DFT results

Compound & Case & Functional & Remark & Core-level In 3d binding-energy shift (relative to its element's mean in the defect-free film) [eV] \\
\hline
amorphous oxide of In and Zn in the atomic ratio 1:2 & In atom (with a share of the trapped electrons; neighbours O at 2.11, 2.15, 2.26 and 2.31 Å; nearest metal In at 2.86 Å; 4.88 Å from the defect) at interstitial H (charge -1; as a hydroxyl; nearest metals Zn at 2.2 Å, Zn at 2.2 Å, Zn at 2.6 Å, In at 2.7 Å and In at 2.9 Å) & r²SCAN ΔSCF & not checked against measurements; a learned potential made the glass; it may ionize in a larger cell; metals trap two of the electrons, and in HSE06 such forms are almost never as stable as charge +1; without the cell's charged background, about 0.2 eV higher per unit of positive charge & -0.57 \\